compound & symmetry & theory & result \\
\hline
RbCdIn2Cl5 & I4/mcm & r²SCAN+rVV10 & average QTAIM charge of Rb 0.87 e; average QTAIM charge of Cd 1.13 e; average QTAIM charge of In 0.80 e; average QTAIM charge of Cl -0.72 e \\
C$_{10}$H$_{10}$Cl$_2$N$_2$O$_8$ & P2$_1$/c & r²SCAN+rVV10 & average QTAIM charge of C 0.22 e; average QTAIM charge of H 0.23 e; average QTAIM charge of O -1.06 e; average QTAIM charge of N -1.35 e; average QTAIM charge of Cl 3.32 e \\
lanthanum cobalt carbide (LaCoC$_2$) & Cc & r2SCAN & average QTAIM charge of La 1.68 e; average QTAIM charge of Co 0.15 e; average QTAIM charge of C -0.91 e \\
Hf-Ru-Ir compound Hf$_4$Ru$_3$Ir & I4/mmm & r2SCAN & average QTAIM charge of Hf 1.62 e; average QTAIM charge of Ru -1.48 e; average QTAIM charge of Ir -2.05 e \\
calcium molybdenum ruthenium phosphide (CaMoRuP$_2$) & I$\bar{4}$m2 & r2SCAN & average QTAIM charge of Ca 1.40 e; average QTAIM charge of Mo 0.52 e; average QTAIM charge of Ru -0.36 e; average QTAIM charge of P -0.78 e \\
thallium calcium zinc bromide (TlCaZnBr$_5$) & C2/c & r²SCAN+rVV10 & average QTAIM charge of Tl 0.73 e; average QTAIM charge of Ca 1.56 e; average QTAIM charge of Zn 1.04 e; average QTAIM charge of Br -0.67 e \\
francium ruthenium oxide (Fr$_3$Ru$_2$O$_8$) & R$\bar{3}$m & r2SCAN & average QTAIM charge of Fr 0.92 e; average QTAIM charge of Ru 2.15 e; average QTAIM charge of O -0.88 e \\
cerium aluminum germanide (Ce$_2$Al$_3$Ge$_4$) & Cmce & r2SCAN & average QTAIM charge of Ce 1.38 e; average QTAIM charge of Al 1.39 e; average QTAIM charge of Ge -1.73 e \\
Co(SO4)F & P-1 & r²SCAN+U & average QTAIM charge of Co 1.94 e; average QTAIM charge of S 4.11 e; average QTAIM charge of O -1.34 e; average QTAIM charge of F -0.69 e \\
HfNbNi2Si4 & P4mm & r2SCAN & average QTAIM charge of Hf 1.55 e; average QTAIM charge of Nb 1.05 e; average QTAIM charge of Ni -0.46 e; average QTAIM charge of Si -0.42 e \\
Ce-Ag-Al compound CeAgAl$_3$ & I4mm & r2SCAN & average QTAIM charge of Ce 1.39 e; average QTAIM charge of Ag -2.29 e; average QTAIM charge of Al 0.30 e \\
Co-Rh-Pt compound CoRh$_2$Pt$_6$ & C2/m & r2SCAN & average QTAIM charge of Co 0.66 e; average QTAIM charge of Rh 0.13 e; average QTAIM charge of Pt -0.15 e \\